We ran rev-vdW-DF2//r2SCAN+rVV10 on HNMe2 adsorbed on Ge(110), with one H on each top Ge atom (coverage 0.74 per nm², intact) (remark: not checked against measurements) and found that its E$_{ad}$ (negative values indicate attraction to the surface) is -0.31 eV.